Relaxed structures from a DFT study of interstitial Si at the Si core of the basal 90° Shockley partial in SiC (P63mc)

They can include metastable forms and reference structures, such as a clean host or a free molecule. Learned potentials proposed many of the starting structures, and made any amorphous part.

The defect in the dipole's cell (C448Si449), relaxed in r2SCAN:
897
Lattice="19.5304 -20.1947 -1.4829 17.7455 20.1947 1.5496 0 0 12.3107" pbc="T T T"
C 7.018 -2.984 -0.083
Si 5.342 -2.256 -0.097
C 19.118 -17.969 -0.005
Si 20.913 -17.345 -0.015
C 20.992 -15.45 0.003
C 15.7 -15.422 0.018
Si 17.471 -14.8 0.014
Si 22.782 -14.827 0.005
C 17.504 -12.907 0.025
C 22.818 -12.921 0.027
Si 15.739 -12.276 0.028
Si 21.044 -12.287 0.026
Si 26.391 -12.315 0.047
C 10.428 -10.422 0.025
C 15.736 -10.398 0.038
C 21.051 -10.392 0.039
Si 13.961 -9.783 0.037
Si 19.27 -9.762 0.041
Si 24.618 -9.748 0.046
C 8.648 -7.957 0.004
C 13.938 -7.904 0.05
Si 10.419 -7.362 0.036
Si 6.939 -4.857 -0.032
C 33.779 -2.815 0.041
C 25.813 -0.24 0.049
C 26.399 -10.397 0.052
C 19.244 -7.866 0.053
C 24.612 -7.83 0.052
C 29.982 -7.839 0.07
Si 15.691 -7.262 0.056
Si 21.014 -7.233 0.054
Si 26.395 -7.178 0.057
C 10.411 -5.513 0.059
C 15.637 -5.378 0.074
C 20.954 -5.343 0.063
C 26.376 -5.252 0.059
C 31.828 -5.324 0.056
Si 12.136 -4.823 0.078
Si 17.382 -4.73 0.072
Si 22.718 -4.695 0.065
Si 28.181 -4.596 0.094
C 12.081 -2.937 0.122
C 17.264 -2.837 0.086
C 22.576 -2.803 0.08
Si 15.47 -2.221 0.105
Si 20.759 -2.187 0.078
Si 26.183 -2.08 0.067
Si 32.034 -2.142 0.068
C 15.243 -0.335 0.13
C 20.542 -0.305 0.08
Si 18.746 0.323 0.09
C 28.17 -2.641 0.155
Si 10.319 -2.411 0.151
Si 13.42 0.277 0.184
C 9.896 -0.577 0.448
Si 28.864 0.575 0.385
C 8.311 -0.561 1.103
Si 7.893 -2.395 1.442
C 2.945 -0.319 1.43
Si 4.769 0.292 1.376
C 4.946 2.183 1.439
Si 6.783 2.767 1.442
Si 18.266 -17.329 1.541
C 23.664 -15.47 1.539
C 18.341 -15.439 1.55
Si 20.119 -14.81 1.547
Si 7.768 -7.356 1.537
C 7.781 -5.499 1.521
C 4.449 -2.879 1.454
Si 2.729 -2.215 1.464
C 34.915 -0.291 1.546
Si 36.71 0.334 1.536
C 6.824 4.676 1.497
C 15.806 12.307 1.539
C 21.104 12.279 1.536
Si 17.592 12.929 1.535
Si 22.875 12.882 1.535
Si 12.252 12.966 1.545
C 17.655 14.822 1.519
C 22.914 14.759 1.514
Si 19.446 15.449 1.51
Si 14.119 15.481 1.531
C 19.571 17.347 1.483
Si 17.831 17.995 1.494
Si 14.843 -14.771 1.558
C 14.862 -12.89 1.566
C 20.156 -12.912 1.563
C 25.491 -12.944 1.579
Si 13.094 -12.271 1.566
Si 18.386 -12.283 1.566
Si 23.715 -12.294 1.57
C 13.088 -10.406 1.574
C 18.388 -10.395 1.578
C 23.726 -10.388 1.582
Si 11.312 -9.811 1.568
Si 16.612 -9.766 1.58
Si 21.941 -9.755 1.581
Si 27.292 -9.747 1.593
C 11.3 -7.95 1.576
C 16.583 -7.878 1.593
C 21.924 -7.851 1.59
C 27.298 -7.817 1.595
Si 13.05 -7.302 1.591
Si 18.345 -7.245 1.594
Si 23.702 -7.209 1.593
Si 29.087 -7.179 1.607
C 13.014 -5.428 1.613
C 18.284 -5.358 1.608
C 23.657 -5.311 1.599
C 29.106 -5.25 1.612
Si 9.543 -4.922 1.599
Si 14.745 -4.755 1.617
Si 20.04 -4.716 1.605
Si 30.942 -4.666 1.596
Si 25.437 -4.645 1.604
C 14.642 -2.862 1.642
C 19.91 -2.824 1.615
C 25.336 -2.754 1.603
C 31.033 -2.765 1.587
Si 18.106 -2.203 1.625
Si 23.468 -2.154 1.604
Si 34.709 -2.185 1.57
C 17.9 -0.318 1.632
C 23.204 -0.28 1.597
Si 21.405 0.337 1.606
Si 31.487 0.385 1.611
Si 26.696 0.524 1.57
C 10.507 2.084 1.644
C 15.928 2.201 1.63
C 21.243 2.228 1.595
C 31.613 2.278 1.576
C 26.441 2.381 1.584
Si 12.3 2.768 1.638
Si 17.691 2.837 1.611
Si 22.987 2.869 1.586
Si 33.379 2.886 1.566
Si 28.167 3.044 1.596
C 12.235 4.671 1.597
C 17.609 4.726 1.59
C 22.92 4.754 1.575
C 28.18 4.884 1.577
Si 8.629 5.287 1.561
Si 14.019 5.33 1.592
Si 19.374 5.364 1.582
Si 24.669 5.412 1.567
Si 29.953 5.454 1.575
C 8.638 7.219 1.556
C 13.993 7.238 1.572
C 19.337 7.256 1.568
C 24.645 7.287 1.564
C 29.957 7.321 1.577
Si 12.206 7.861 1.568
Si 17.559 7.878 1.568
Si 22.871 7.887 1.564
Si 28.179 7.914 1.571
C 12.211 9.774 1.554
C 17.553 9.769 1.554
C 22.859 9.76 1.556
Si 10.435 10.429 1.552
Si 15.78 10.405 1.553
Si 21.092 10.392 1.551
Si 26.397 10.374 1.563
C 9.559 -3.091 1.662
Si 12.861 -2.263 1.67
Si 29.242 -2.037 1.671
C 29.757 -0.206 1.738
Si 16.092 0.308 1.658
C 12.57 -0.38 1.751
Si 10.702 0.183 1.886
Si 7.496 0.205 2.751
C 5.626 -0.361 2.886
Si 6.939 -4.857 3.046
C 7.017 -2.983 2.995
Si 5.341 -2.256 2.981
Si 2.092 0.321 2.98
C 7.688 2.104 2.971
C 2.254 2.214 3.001
Si 4.065 2.827 2.988
Si 5.935 5.333 3.038
Si 22.078 15.419 3.045
C 16.926 17.359 3.041
C 19.126 -17.968 3.076
Si 20.917 -17.343 3.064
C 15.702 -15.42 3.094
C 20.994 -15.449 3.082
Si 17.473 -14.799 3.092
Si 22.784 -14.825 3.083
C 17.504 -12.906 3.103
C 22.819 -12.92 3.104
Si 15.74 -12.275 3.106
Si 21.045 -12.286 3.104
Si 26.391 -12.313 3.125
C 10.428 -10.416 3.105
C 15.736 -10.397 3.117
C 21.052 -10.39 3.117
C 26.4 -10.394 3.129
Si 13.961 -9.781 3.116
Si 19.271 -9.761 3.119
Si 24.619 -9.745 3.123
C 8.647 -7.956 3.082
C 13.937 -7.903 3.129
C 19.246 -7.865 3.131
C 24.615 -7.827 3.13
C 29.981 -7.831 3.143
Si 10.419 -7.362 3.115
Si 15.691 -7.262 3.134
Si 21.017 -7.231 3.131
Si 26.4 -7.173 3.135
C 10.411 -5.513 3.137
C 20.959 -5.34 3.14
C 26.386 -5.252 3.139
C 31.831 -5.323 3.13
Si 17.381 -4.73 3.149
Si 22.727 -4.691 3.138
Si 28.189 -4.574 3.144
C 22.604 -2.8 3.139
C 33.778 -2.82 3.109
C 28.182 -2.604 3.142
Si 20.774 -2.187 3.146
Si 26.213 -2.06 3.136
Si 32.019 -2.146 3.118
C 20.56 -0.305 3.146
C 32.344 -0.269 3.111
C 25.842 -0.224 3.129
Si 34.102 0.349 3.099
Si 24.05 0.359 3.133
C 18.596 2.214 3.148
C 34.235 2.242 3.099
C 23.863 2.253 3.124
C 29.032 2.428 3.117
Si 9.545 2.691 3.137
Si 20.349 2.85 3.133
Si 25.573 2.953 3.117
Si 30.784 2.953 3.11
C 9.529 4.626 3.117
C 14.932 4.709 3.135
C 20.271 4.736 3.12
C 25.545 4.823 3.109
C 30.825 4.827 3.109
Si 11.32 5.295 3.128
Si 16.706 5.352 3.126
Si 22.029 5.377 3.112
Si 27.295 5.476 3.109
C 11.312 7.219 3.108
C 16.671 7.251 3.109
C 21.995 7.264 3.104
C 27.292 7.333 3.11
Si 9.532 7.863 3.096
Si 14.886 7.87 3.109
Si 20.22 7.88 3.104
Si 25.517 7.909 3.104
C 9.538 9.786 3.089
C 14.886 9.77 3.094
C 20.209 9.764 3.092
C 25.509 9.77 3.101
Si 13.11 10.412 3.092
Si 18.441 10.4 3.09
Si 23.738 10.382 3.093
C 13.135 12.324 3.083
C 18.463 12.296 3.075
C 23.74 12.255 3.079
Si 14.93 12.939 3.078
Si 20.24 12.915 3.071
C 14.992 14.835 3.067
C 20.298 14.804 3.052
Si 16.796 15.462 3.058
C 15.636 -5.379 3.152
Si 12.136 -4.823 3.156
C 12.081 -2.937 3.2
C 17.259 -2.838 3.162
Si 10.319 -2.411 3.229
Si 15.468 -2.221 3.181
C 15.241 -0.336 3.206
Si 18.755 0.322 3.161
Si 28.856 0.558 3.165
C 13.239 2.17 3.188
Si 15.012 2.817 3.165
Si 13.418 0.277 3.261
C 9.895 -0.577 3.526
C 8.31 -0.561 4.18
C 4.449 -2.879 4.534
Si 7.893 -2.395 4.52
Si 2.728 -2.215 4.544
C 2.943 -0.319 4.511
Si 4.768 0.292 4.455
C 4.946 2.183 4.518
Si 6.783 2.767 4.521
Si 18.265 -17.329 4.617
C 23.663 -15.47 4.618
C 18.34 -15.439 4.628
Si 14.839 -14.774 4.632
Si 20.119 -14.811 4.625
C 14.86 -12.893 4.642
C 20.155 -12.912 4.64
Si 13.092 -12.274 4.644
Si 18.386 -12.283 4.644
Si 23.715 -12.294 4.648
Si 11.312 -9.812 4.648
Si 7.768 -7.356 4.615
C 7.781 -5.5 4.599
Si 34.717 -2.186 4.637
Si 29.245 -2.032 4.624
C 34.94 -0.293 4.634
C 29.76 -0.2 4.59
Si 36.722 0.334 4.62
Si 31.498 0.385 4.625
C 31.615 2.28 4.64
Si 33.383 2.887 4.637
Si 28.162 3.05 4.631
C 6.824 4.677 4.575
C 28.177 4.892 4.642
Si 8.629 5.287 4.638
Si 24.659 5.43 4.643
Si 29.951 5.459 4.644
C 8.638 7.219 4.634
C 19.339 7.256 4.645
C 24.64 7.3 4.643
Si 12.206 7.862 4.646
Si 17.56 7.877 4.645
Si 22.868 7.892 4.641
C 12.21 9.775 4.632
C 17.553 9.768 4.632
C 22.856 9.764 4.633
Si 10.434 10.435 4.628
Si 15.781 10.404 4.631
Si 21.09 10.394 4.629
Si 26.396 10.375 4.641
C 15.808 12.305 4.618
C 21.102 12.28 4.614
Si 17.593 12.927 4.613
Si 22.874 12.883 4.613
Si 12.252 12.97 4.621
C 17.658 14.819 4.597
C 22.913 14.76 4.593
Si 19.448 15.449 4.588
Si 14.121 15.48 4.605
C 19.577 17.345 4.561
Si 17.84 17.994 4.572
C 18.033 19.891 4.555
C 25.491 -12.944 4.656
C 13.087 -10.408 4.653
C 18.388 -10.395 4.655
C 23.726 -10.387 4.659
Si 16.611 -9.767 4.658
Si 21.941 -9.754 4.658
Si 27.293 -9.744 4.671
C 11.3 -7.95 4.655
C 16.583 -7.878 4.671
C 21.925 -7.85 4.668
C 27.299 -7.814 4.674
Si 13.05 -7.302 4.669
Si 18.345 -7.245 4.672
Si 23.704 -7.206 4.67
Si 29.086 -7.17 4.677
C 13.014 -5.429 4.691
C 18.284 -5.358 4.684
C 23.66 -5.307 4.676
C 29.107 -5.239 4.679
Si 9.543 -4.922 4.678
Si 14.745 -4.755 4.695
Si 20.04 -4.715 4.679
Si 30.944 -4.66 4.666
Si 25.441 -4.636 4.675
C 9.559 -3.091 4.74
C 14.642 -2.862 4.721
C 19.908 -2.824 4.68
C 31.04 -2.761 4.651
C 25.341 -2.741 4.672
Si 12.861 -2.263 4.747
Si 18.105 -2.203 4.696
Si 23.47 -2.15 4.672
C 17.9 -0.318 4.703
C 23.201 -0.278 4.671
Si 16.092 0.308 4.732
Si 21.403 0.339 4.68
Si 26.706 0.533 4.684
C 10.508 2.084 4.722
C 15.929 2.201 4.705
C 21.236 2.229 4.672
C 26.435 2.393 4.654
Si 12.3 2.768 4.715
Si 17.692 2.837 4.686
Si 22.977 2.873 4.658
C 12.235 4.672 4.675
C 17.61 4.726 4.666
C 22.916 4.759 4.651
Si 14.019 5.33 4.669
Si 19.376 5.364 4.657
C 13.992 7.238 4.65
C 29.956 7.326 4.653
Si 28.179 7.922 4.651
C 12.57 -0.38 4.829
Si 10.702 0.183 4.964
Si 7.496 0.205 5.829
C 5.627 -0.361 5.964
Si 28.866 0.572 5.967
C 7.688 2.104 6.049
Si 20.912 -17.345 6.143
Si 6.939 -4.857 6.124
C 7.017 -2.983 6.073
C 28.195 -2.599 6.14
Si 5.342 -2.256 6.059
Si 2.089 0.321 6.064
C 2.253 2.213 6.081
Si 4.065 2.826 6.067
Si 5.935 5.333 6.116
C 14.993 14.833 6.143
C 20.298 14.804 6.132
Si 22.078 15.419 6.124
Si 16.797 15.461 6.135
C 16.932 17.357 6.115
C 19.115 -17.969 6.156
C 20.991 -15.451 6.16
C 15.698 -15.42 6.169
Si 17.47 -14.799 6.168
Si 22.782 -14.827 6.161
C 17.503 -12.907 6.18
C 22.818 -12.921 6.181
Si 15.737 -12.28 6.184
Si 21.044 -12.287 6.182
Si 26.391 -12.314 6.202
C 10.428 -10.423 6.185
C 15.735 -10.4 6.195
C 21.051 -10.391 6.194
C 26.4 -10.394 6.206
Si 13.961 -9.784 6.195
Si 19.27 -9.762 6.197
Si 24.619 -9.745 6.201
C 8.648 -7.958 6.16
C 13.938 -7.905 6.207
C 19.244 -7.866 6.208
C 24.615 -7.826 6.208
C 29.979 -7.826 6.217
Si 10.419 -7.362 6.193
Si 15.691 -7.262 6.212
Si 21.014 -7.233 6.208
Si 26.399 -7.17 6.211
C 10.411 -5.513 6.215
C 15.637 -5.379 6.229
C 20.954 -5.342 6.216
C 31.828 -5.321 6.206
C 26.384 -5.242 6.217
Si 12.136 -4.823 6.234
Si 17.382 -4.73 6.226
Si 22.719 -4.693 6.21
Si 28.188 -4.56 6.205
C 17.263 -2.837 6.238
C 22.571 -2.801 6.194
C 33.792 -2.819 6.174
Si 20.757 -2.186 6.213
Si 26.2 -2.053 6.205
Si 32.048 -2.145 6.164
C 20.542 -0.303 6.215
C 32.325 -0.262 6.164
C 25.808 -0.209 6.211
Si 18.746 0.323 6.234
Si 24.014 0.372 6.209
Si 34.092 0.352 6.167
C 18.591 2.216 6.225
C 34.233 2.243 6.173
C 23.847 2.264 6.2
C 29.008 2.424 6.155
Si 9.545 2.691 6.215
Si 15.013 2.817 6.242
Si 20.344 2.852 6.21
Si 25.55 2.977 6.175
Si 30.775 2.951 6.169
C 9.529 4.626 6.194
C 14.932 4.709 6.212
C 20.27 4.738 6.197
C 25.538 4.839 6.181
C 30.818 4.823 6.18
Si 11.32 5.296 6.205
Si 16.707 5.352 6.203
Si 22.027 5.382 6.189
Si 27.293 5.474 6.18
C 11.311 7.22 6.186
C 16.671 7.251 6.187
C 21.995 7.267 6.182
C 27.292 7.331 6.189
Si 9.532 7.865 6.173
Si 14.886 7.871 6.186
Si 20.22 7.881 6.182
Si 25.517 7.908 6.185
C 9.538 9.789 6.165
C 14.885 9.77 6.172
C 20.209 9.765 6.171
C 25.509 9.769 6.18
Si 13.109 10.413 6.169
Si 18.441 10.401 6.169
Si 23.738 10.382 6.171
C 13.135 12.325 6.16
C 18.463 12.296 6.155
C 23.74 12.255 6.156
Si 14.93 12.939 6.155
Si 20.24 12.915 6.15
C 12.081 -2.937 6.278
Si 10.319 -2.411 6.307
Si 15.47 -2.221 6.259
C 15.243 -0.335 6.283
Si 13.419 0.277 6.338
C 13.239 2.17 6.265
C 9.896 -0.577 6.604
C 8.311 -0.561 7.258
Si 29.381 -1.956 7.503
C 29.734 -0.136 7.475
Si 4.769 0.292 7.533
C 4.448 -2.879 7.611
Si 7.894 -2.395 7.598
Si 2.727 -2.215 7.622
C 2.945 -0.319 7.59
C 4.946 2.183 7.596
Si 6.783 2.767 7.598
C 19.572 17.346 7.641
C 18.028 19.891 7.644
Si 18.251 -17.333 7.697
C 23.663 -15.471 7.695
C 18.333 -15.442 7.705
Si 14.83 -14.787 7.71
Si 20.115 -14.813 7.702
C 14.855 -12.903 7.72
C 20.154 -12.914 7.718
C 25.491 -12.945 7.734
Si 13.089 -12.281 7.722
Si 18.384 -12.284 7.721
Si 23.714 -12.296 7.724
C 13.087 -10.413 7.73
C 18.388 -10.396 7.733
C 23.724 -10.39 7.735
Si 11.312 -9.814 7.725
Si 16.611 -9.768 7.735
Si 21.939 -9.756 7.735
Si 27.292 -9.748 7.747
C 11.3 -7.951 7.732
C 16.583 -7.879 7.748
C 21.921 -7.854 7.745
Si 7.768 -7.357 7.693
Si 13.051 -7.303 7.747
Si 18.345 -7.245 7.749
Si 23.696 -7.212 7.746
C 7.782 -5.5 7.677
Si 30.945 -4.654 7.739
Si 25.419 -4.644 7.746
C 25.242 -2.752 7.7
C 31.086 -2.757 7.693
Si 34.696 -2.182 7.72
Si 23.401 -2.149 7.724
C 23.151 -0.271 7.741
C 34.895 -0.288 7.724
Si 36.7 0.335 7.705
Si 31.472 0.418 7.662
C 31.611 2.29 7.702
C 26.389 2.424 7.715
Si 22.967 2.887 7.737
Si 33.378 2.891 7.709
Si 28.139 3.034 7.686
C 6.824 4.677 7.653
C 17.61 4.726 7.744
C 22.913 4.766 7.73
C 28.174 4.873 7.715
Si 8.629 5.287 7.716
Si 14.019 5.33 7.747
Si 19.375 5.364 7.736
Si 24.663 5.42 7.73
Si 29.947 5.446 7.72
C 8.638 7.22 7.711
C 13.992 7.239 7.728
C 19.338 7.257 7.723
C 24.644 7.292 7.727
C 29.955 7.315 7.73
Si 12.206 7.863 7.723
Si 17.559 7.878 7.723
Si 22.87 7.888 7.721
Si 28.178 7.913 7.731
C 12.209 9.777 7.71
C 17.553 9.769 7.71
C 22.858 9.761 7.712
Si 10.433 10.436 7.703
Si 15.78 10.405 7.709
Si 21.091 10.392 7.707
Si 26.397 10.373 7.719
C 15.806 12.307 7.697
C 21.103 12.279 7.692
Si 17.592 12.929 7.692
Si 22.875 12.882 7.691
Si 12.252 12.973 7.696
C 17.656 14.821 7.677
C 22.914 14.759 7.671
Si 19.447 15.449 7.667
Si 14.122 15.482 7.679
Si 17.833 17.995 7.652
C 27.296 -7.815 7.751
Si 29.085 -7.18 7.754
C 13.015 -5.429 7.769
C 18.284 -5.358 7.762
C 23.647 -5.315 7.752
C 29.102 -5.23 7.754
Si 9.543 -4.922 7.755
Si 14.746 -4.755 7.773
Si 20.04 -4.715 7.757
C 9.559 -3.092 7.818
C 14.644 -2.862 7.798
C 19.912 -2.821 7.761
Si 12.862 -2.263 7.825
Si 18.107 -2.201 7.775
C 17.9 -0.316 7.782
Si 16.092 0.308 7.81
Si 21.371 0.342 7.751
Si 26.515 0.564 7.76
C 10.508 2.084 7.8
C 15.928 2.201 7.784
C 21.228 2.233 7.75
Si 12.3 2.768 7.793
Si 17.691 2.837 7.765
C 12.236 4.672 7.752
C 12.571 -0.379 7.906
Si 10.703 0.183 8.041
Si 28.63 0.565 8.709
Si 7.497 0.205 8.906
C 5.628 -0.362 9.041
Si 5.342 -2.256 9.137
Si 2.087 0.321 9.139
C 7.689 2.104 9.126
Si 4.064 2.826 9.144
C 19.112 -17.97 9.23
Si 20.91 -17.346 9.219
C 20.99 -15.452 9.237
C 15.69 -15.427 9.249
Si 17.465 -14.804 9.246
Si 22.781 -14.827 9.238
C 8.648 -7.959 9.237
Si 6.939 -4.857 9.201
C 7.017 -2.984 9.15
C 2.251 2.213 9.158
C 28.99 2.337 9.207
Si 30.756 2.915 9.239
Si 5.934 5.332 9.193
C 9.538 9.789 9.242
C 20.209 9.765 9.248
Si 13.109 10.415 9.247
Si 18.441 10.401 9.246
Si 23.74 10.378 9.249
C 13.132 12.328 9.238
C 18.463 12.297 9.232
C 23.742 12.253 9.234
Si 14.928 12.943 9.234
Si 20.24 12.915 9.228
C 14.987 14.841 9.224
C 20.297 14.804 9.209
Si 22.078 15.418 9.202
Si 16.792 15.465 9.214
C 16.916 17.363 9.197
C 17.501 -12.91 9.258
C 22.817 -12.921 9.259
Si 15.736 -12.281 9.26
Si 21.043 -12.288 9.259
Si 26.39 -12.315 9.279
C 10.429 -10.426 9.26
C 15.735 -10.401 9.271
C 21.051 -10.393 9.272
C 26.399 -10.396 9.283
Si 13.961 -9.784 9.271
Si 19.27 -9.762 9.274
Si 24.615 -9.753 9.278
C 13.938 -7.905 9.283
C 19.244 -7.866 9.286
C 24.605 -7.837 9.286
C 29.977 -7.827 9.297
Si 10.419 -7.363 9.27
Si 15.691 -7.262 9.289
Si 21.013 -7.233 9.286
Si 26.385 -7.195 9.29
C 10.411 -5.513 9.292
C 15.637 -5.378 9.307
C 20.953 -5.342 9.295
C 26.356 -5.271 9.296
C 31.821 -5.312 9.284
Si 12.136 -4.823 9.311
Si 17.382 -4.729 9.304
Si 22.718 -4.694 9.292
Si 28.175 -4.711 9.334
C 17.264 -2.837 9.317
C 22.583 -2.798 9.292
C 33.751 -2.803 9.265
Si 28.109 -2.272 9.303
Si 15.471 -2.22 9.337
Si 20.759 -2.183 9.301
Si 31.988 -2.132 9.259
Si 25.868 -1.992 9.262
C 20.54 -0.3 9.303
C 25.655 -0.158 9.276
C 32.189 -0.245 9.266
Si 18.744 0.323 9.318
Si 23.921 0.411 9.292
Si 34.027 0.355 9.259
C 13.239 2.17 9.343
C 18.59 2.216 9.305
C 34.207 2.242 9.254
C 23.828 2.287 9.285
Si 9.545 2.691 9.292
Si 15.012 2.817 9.32
Si 20.342 2.853 9.292
Si 25.562 2.946 9.277
C 9.529 4.626 9.272
C 14.932 4.709 9.29
C 20.269 4.738 9.277
C 25.544 4.813 9.278
C 30.805 4.794 9.256
Si 11.321 5.296 9.283
Si 16.707 5.352 9.281
Si 22.026 5.381 9.272
Si 27.302 5.443 9.27
C 11.311 7.22 9.264
C 16.671 7.251 9.265
C 21.994 7.266 9.262
C 27.296 7.309 9.27
Si 9.532 7.864 9.251
Si 14.885 7.871 9.264
Si 20.219 7.881 9.26
Si 25.521 7.901 9.265
C 14.884 9.771 9.25
C 25.513 9.763 9.258
C 12.081 -2.937 9.355
Si 10.32 -2.411 9.384
C 15.243 -0.335 9.362
Si 13.42 0.277 9.417
C 9.896 -0.577 9.681
C 8.312 -0.561 10.335
C 28.33 -0.339 10.279
Si 4.769 0.292 10.609
C 4.448 -2.879 10.688
Si 7.894 -2.395 10.675
Si 2.727 -2.215 10.698
C 2.945 -0.32 10.665
C 4.946 2.183 10.673
Si 6.783 2.767 10.676
C 6.824 4.676 10.73
C 22.914 14.759 10.748
Si 19.446 15.45 10.744
C 19.57 17.347 10.718
Si 17.83 17.996 10.729
C 18.024 19.891 10.717
Si 18.254 -17.332 10.772
C 23.663 -15.471 10.772
C 18.334 -15.441 10.782
Si 14.837 -14.778 10.793
Si 20.116 -14.813 10.779
C 14.859 -12.896 10.799
C 20.154 -12.914 10.795
C 25.491 -12.945 10.812
Si 13.091 -12.28 10.798
Si 18.385 -12.284 10.798
Si 23.714 -12.296 10.803
C 13.087 -10.412 10.805
C 18.388 -10.396 10.81
C 23.724 -10.391 10.815
Si 11.312 -9.813 10.801
Si 16.611 -9.768 10.812
Si 21.939 -9.757 10.814
Si 27.291 -9.752 10.827
C 11.3 -7.951 10.809
C 16.583 -7.878 10.825
C 21.92 -7.854 10.824
C 27.295 -7.822 10.829
Si 7.769 -7.356 10.77
Si 13.051 -7.302 10.823
Si 18.345 -7.245 10.827
Si 23.695 -7.213 10.826
Si 29.088 -7.198 10.847
C 7.782 -5.5 10.754
C 13.015 -5.428 10.846
C 18.284 -5.358 10.84
C 23.645 -5.315 10.832
Si 9.543 -4.922 10.832
Si 20.04 -4.715 10.837
Si 30.943 -4.676 10.831
Si 25.416 -4.646 10.835
C 19.913 -2.822 10.845
C 31.078 -2.771 10.842
Si 34.692 -2.182 10.798
C 23.149 -0.276 10.841
C 34.888 -0.289 10.786
Si 21.37 0.34 10.848
Si 36.696 0.334 10.772
Si 26.571 0.402 10.785
Si 31.358 0.412 10.828
C 21.229 2.232 10.834
C 26.461 2.291 10.801
C 31.571 2.284 10.8
Si 17.69 2.837 10.844
Si 22.967 2.885 10.828
Si 28.184 2.939 10.799
Si 33.357 2.882 10.794
C 12.236 4.672 10.83
C 17.609 4.726 10.823
C 22.913 4.764 10.815
C 28.186 4.811 10.798
Si 8.629 5.287 10.793
Si 14.019 5.33 10.825
Si 19.375 5.364 10.815
Si 24.663 5.418 10.81
Si 29.947 5.427 10.802
C 8.638 7.22 10.788
C 13.992 7.239 10.805
C 19.338 7.257 10.801
C 24.642 7.29 10.803
C 29.953 7.302 10.808
Si 12.206 7.862 10.801
Si 17.559 7.878 10.801
Si 22.869 7.887 10.8
Si 28.181 7.909 10.806
C 12.209 9.777 10.787
C 17.552 9.769 10.788
C 22.858 9.76 10.789
Si 10.433 10.434 10.782
Si 15.78 10.406 10.786
Si 21.092 10.392 10.785
Si 26.399 10.371 10.797
C 15.806 12.308 10.774
C 21.104 12.279 10.769
Si 17.591 12.929 10.769
Si 22.876 12.881 10.769
Si 12.249 12.973 10.775
C 17.655 14.823 10.754
Si 14.112 15.49 10.76
C 29.107 -5.269 10.865
Si 14.746 -4.755 10.85
C 9.559 -3.092 10.895
C 14.644 -2.862 10.876
C 25.253 -2.748 10.857
Si 12.862 -2.263 10.903
Si 18.107 -2.202 10.856
Si 23.404 -2.152 10.855
C 17.9 -0.317 10.864
Si 16.092 0.308 10.89
C 10.508 2.084 10.877
C 15.928 2.201 10.862
Si 12.3 2.768 10.871
C 12.571 -0.379 10.984
Si 10.703 0.183 11.119
Si 29.39 -2.025 11.182
C 29.562 -0.197 11.169
Si 7.497 0.205 11.984
C 5.628 -0.362 12.118
Si 2.088 0.321 12.212
C 7.689 2.104 12.204
C 2.251 2.213 12.233
Si 4.064 2.826 12.221
C 32.251 -0.256 12.337
Si 34.051 0.352 12.327
C 34.213 2.241 12.329
Si 25.59 2.925 12.346
C 9.529 4.626 12.349
C 25.554 4.798 12.335
C 30.818 4.816 12.347
Si 5.934 5.332 12.271
Si 27.307 5.442 12.336
C 11.312 7.219 12.341
C 16.67 7.251 12.342
C 21.993 7.265 12.34
C 27.297 7.308 12.339
Si 9.532 7.863 12.328
Si 14.885 7.871 12.342
Si 20.219 7.881 12.338
Si 25.522 7.901 12.338
C 9.539 9.788 12.32
C 14.884 9.771 12.327
C 20.209 9.765 12.326
C 25.513 9.763 12.335
Si 13.109 10.414 12.324
Si 18.441 10.401 12.324
Si 23.741 10.378 12.327
C 13.132 12.328 12.314
C 18.463 12.297 12.309
C 23.742 12.253 12.312
Si 14.927 12.943 12.31
Si 20.24 12.914 12.305
C 14.986 14.842 12.298
C 20.298 14.804 12.286
Si 22.078 15.418 12.279
Si 16.792 15.465 12.29
C 16.913 17.363 12.272
Si 24.02 0.361 12.363
C 13.239 2.169 12.421
C 18.592 2.215 12.385
C 23.866 2.253 12.353
C 29.017 2.403 12.385
Si 9.545 2.691 12.37
Si 15.012 2.817 12.399
Si 20.344 2.852 12.372
Si 30.774 2.946 12.357
C 14.932 4.709 12.368
C 20.269 4.737 12.356
Si 11.32 5.295 12.36
Si 16.706 5.352 12.359
Si 22.026 5.38 12.351
C 18.025 19.891 13.786
